First-principles data

Q: What does PBEsol on HSE06 geometries give for sulfur substituting for oxygen ($\mathrm{S_{O}}$) in rutile SnO$_{2}$ in P4$_{2}$/mnm, No. 136 (charge +1, spin 1/2, about C2v symmetry) (remark: this charge is never the stable one)?
A: The net spin on all the O atoms is 0.44 electrons, the net spin on all the S atoms is 0.58 electrons and the net spin on all the Sn atoms is -0.02 electrons.